When a Zn atom (bonded to 4 O; to 5 O without the defect; 2.53 Å from the defect) at an O vacancy (charge +2; the missing O was bonded to 1 In, 1 Ga and 2 Zn; nearest metals Ga at 2.0 Å, Zn at 2.1 Å, Zn at 2.5 Å, In at 2.7 Å and Ga at 3.5 Å) in amorphous mixed oxide of indium, gallium and zinc in the atomic proportions 1:3:2 is calculated with r²SCAN (remark: such values missed their lab check; a learned potential made the glass; includes a lasting rearrangement of the glass), the electric quadrupole interaction constant C_Q(⁶⁷Zn) is -18.7 MHz and the quadrupolar asymmetry parameter ηQ is 0.59.